{"formula": "Rh substituting for Al at the Σ3 (112)[1-10] symmetric tilt grain boundary in CsCl-type RhAl", "case": "substituting on the most compressed Al site, one antisite atom per 0.87 nm²", "xc": "DFT (r2SCAN)", "remark": "not checked against measurements", "ΔE_seg from a substitutional site in bulk RhAl (negative = attractive) [eV]": 0.02}